Formula & Space group & Case & Functional & Remark & Result \\
\hline
InN & P6$_3$mc & intrinsic I$_1$ fault on the (0001) plane, 2% in-plane biaxial compression & PBEsol on r²SCAN geometries & - & change in electron potential energy across the fault in the direction of the cation face -0.058 eV \\
V–Pb pair (neutral atoms, isolated) & - & lowest state found, impact parameter b = 0, vs. E$_{cm}$ & scalar-relativistic CCSD(T) & not checked against measurements & minimum internuclear distance at a collision energy of 300 eV 0.895 Å; minimum internuclear distance at a collision energy of 1000 eV 0.655 Å; minimum internuclear distance at a collision energy of 3000 eV 0.4686 Å \\
LaFe4P12 & Im-3 & r2SCAN structure & HSE06 & - & average Fermi velocity 2.57 ×10⁵ m/s \\
amorphous HfO2 with 6.7 OH per nm², carrying the product of O-H* + RuO4 → O-RuO3(OH)* & - & H2 adsorbed, surface cell area 1.19 nm² & optB88-vdW//r²SCAN+rVV10 & not checked against measurements; one patch of a glass that a learned potential made & adsorption energy of the intact molecule, negative when bound -0.15 eV \\